Calculated properties

VNi (space group P4/nmm), (100) surface, 8.8 Å film by HSE06 (remark: doubtful: it includes the strain energy of another functional's geometry) -> surface energy σ 2.94 J/m^2
LaPdAg2In4 (space group R-3m), (10-10) surface, 6.7 Å film by vdW-DF3-opt1 (remark: doubtful: it includes the strain energy of another functional's geometry) -> surface energy σ 0.97 J/m^2
Ga1 Ge2 Ir1(110) slab (space group #63), film thickness 10.7 Å by r2SCAN+SOC -> surface energy σ 1.23 J/m^2
In1 K1 O2(11-20) slab (space group #194), film thickness 5.0 Å by r2SCAN+D4 -> surface energy σ 1.09 J/m^2